{"compound": "tungsten mononitride", "space_group": "Pm-3m", "system": "one Cl atom captured by the W monovacancy, Cl next to 3 W and 7 N, host N displaced off the lattice sites, including the vacancy's formation, Cl taken from Cl2 gas, removed W referred to the pure element", "method": "r²SCAN+rVV10 on rescaled r²SCAN geometries", "remark": "not checked against measurements", "solution energy without ZPE correction [eV]": 3.00, "solution energy with zero-point vibrational energy (ZPVE) evaluated at the r2SCAN level [eV]": 3.04}